rev-vdW-DF2 predicts that the point defect V_Ge^{×} in strontium rhodium iridium germanide (SrRhIrGe2) (space group I-4m2, no. 119) (25-atom simulation cell) has an electronic density of states near the Fermi level (within about 0.4 eV) of 0.410 states/eV per atom.